First-principles data

hexagonal HfSiC2 (P6_3mc); PBEsol; V/N: 13.0 Å^3/atom